formula  space group  case  theory  remark  result
TiO2 (α-PbO2 prototype, 12 f.u.) with 4 Zn-for-Ti and 8 Ta-for-Ti substitutions  -  lowest-energy config. found, stress = 0, SG P-1  HSE06 on r²SCAN+rVV10 geometries  not checked against measurements; the α-PbO2-type cell's phonons weren't tested  calculated energy band gap 4.66 eV
3C-SiC  #216  substitutional zinc on the silicon site (Zn_Si), 3C polytype, charge -1, spin 1/2, about C3v symmetry, nucleus: C with 4 Si at 1.87 to 1.90 Å, 6.35 Å from the atom with the most spin, mean of 3 alike  HSE  -  isotropic HFCC for ¹³C 3.69 MHz; dipolar ¹³C hyperfine coupling constant T (A∥ = a_iso + 2T) 1.25 MHz; atomic spin population (Voronoi partitioning) 0.011 electrons; net s-electron spin within the atom's projector augmented-wave sphere 0.001 electrons; p-orbital spin population in the atom's PAW sphere 0.007 electrons
theta-TaN  -  tantalum-site vacancy complexed with substitutional tungsten on the tantalum site (V_Ta–W_Ta), in the most stable geometry along its diffusion pathway  r²SCAN  a rival form or path lies close; not checked against measurements  Ω_rel -5.3 Å³
otherwise hydrogen-saturated 2×1 germanium (001) surface  -  band of the symmetric B-H stretch of BH2 bonded to two Ge (one mode per cell) at the reacting site after the step B2H6(g) → BH3* + BH3(g) (at the two atoms of one dimer (bare Ge and bare Ge)), 2.6 nm² surface cell  r²SCAN+rVV10  the product may have lower forms  average bond length for the stretching mode 1.196 Å; bond-projected interatomic force constant in Cartesian coordinates 21.5 eV/Å²
amorphous ternary oxide containing indium and zinc in a mole ratio of 1 to 1  -  O atom (neighbours Zn at 1.94 Å (which has 4 O), Zn at 2.04 Å (4 O), In at 2.17 Å (6 O), In at 2.45 Å (4 O); 3.85 Å from the defect) at an O vacancy (charge 0; the missing O was bonded to 1 In and 2 Zn; nearest metals Zn at 1.7 Å, In at 1.8 Å, Zn at 2.3 Å, Zn at 3.4 Å and Zn at 3.5 Å)  r²SCAN  not checked against measurements; a learned potential made the glass; the structure isn't a minimum in HSE06; with the core hole its sign may differ  O 1s binding energy shift in the initial-state approximation, relative to the O mean in the pristine film -0.28 eV; O 1s binding energy shift without final-state effects, relative to the same atom in the absence of the defect -0.38 eV
AlN  -  substitutional molybdenum on the aluminum site (Mo_Al), charge +2, spin 1/2, about Cs symmetry, nucleus: Al with 4 N at 1.87 to 1.96 Å, 3.2 Å from the atom with the most spin, mean of 2 alike  PBEsol on HSE06 geometries  the isotropic part lacks core polarization  isotropic ²⁷Al HFCC 16.9 MHz; b(²⁷Al) = (A∥ − A_iso)/2 2.22 MHz
pristine (0001) facet of β-phase Si3N4  -  C atom (in C2H5Ga; bonded to 2 H, C and Ga) of reacted GaEt3 (split into C2H5Ga (on N) and 2 × C2H5 (on Si)), adsorption density 0.67 nm⁻²  PBEsol ΔSCF on r²SCAN+rVV10 geometries  its lab check passed, but had no case like this; the surface is metastable, as it has a lower form; other products may be lower  EB(C 1s) (adsorbate-free surface E_vac = 0, calibrated to one experimental line) 289.67 eV
hydroxylated m-HfO2(-111) (2.3 terminal OH nm⁻², 2.3 bridging OH nm⁻²)  -  reaction O-H* + Cu(hfac)2 → O-Cu(hfac)* + Hhfac (first ligand exchange), 1.31 nm² supercell  HSE06-D3(BJ)//r²SCAN+rVV10  not checked against measurements; a bond of the adsorbed molecule has already changed  E_ads of the unreacted molecule (negative = bound) -2.50 eV
oxygen interstitial close to the amorphous La2O3/amorphous SiO2 interface  -  z = 3.2 Å into a-La2O3 (z = 0 at interface 1), bonding neighbors: q = +2, 4 La + 1 O, and q = -2, 4 La  r²SCAN  one site in one model; shallow levels aren't counted; includes a wider rearrangement of the stack; the defect moves or rebonds away from this site; its depth differs with its charge  stable defect charge at EF − EV = 0, with EV that of a-La2O3 2 e; thermodynamically stable charge state for EF at the a-La2O3 CBM -2 e
monoclinic ZrO2  #14  substitutional titanium on the zirconium site complexed with substitutional calcium on the zirconium site (Ti_Zr–Ca_Zr), lowest-energy configuration for each charge state  r²SCAN  not checked against measurements  algebraically smallest eigenvalue of Pij, the elastic dipole tensor, in the -2 charge state with EF at the valence-band edge (positive if the crystal expands) -1.5 eV; intermediate principal component of the defect elastic dipole in charge state -2, Fermi energy at the valence-band maximum, positive for a defect that expands the host 3.7 eV; highest principal component of the elastic dipole tensor, P_max (charge state -2, Fermi level at the valence band maximum, positive for expansion of the host) 12.3 eV
CH3CHOH on PF3-precovered Mo(110) (3.6 PF3/nm²)  -  supercell area of 1.12 nm²  RPBE//rev-vdW-DF2  the same calculation in rev-vdW-DF2 missed its lab check on clean surfaces  formation energy referenced to gas-phase CH4, H2O and H2 2.30 eV; change in adsorbate binding energy from the clean surface (positive = weakened, negative = strengthened) 0.16 eV
solid Ga(C8H11N2)2(Me) (C8H11N2 has SMILES CC(C)N=Cc1ccc[n-]1)  -  hypothetical P21/c molecular crystal with 8 formula units in the primitive cell, packing taken from the Al analog  rev-vdW-DF2  this method missed its lab check on differences between like compounds; this functional's sublimation energies depend on the pseudopotentials  E_sub (no ZPE or thermal corrections) 132.6 kJ mol⁻¹; ΔH_sub(298 K) estimated as ΔE_static − 2RT 127.6 kJ mol⁻¹; crystal dissociation energy into unrelaxed monomers 138.3 kJ mol⁻¹; negative of the intramolecular strain energy in the crystal -5.7 kJ mol⁻¹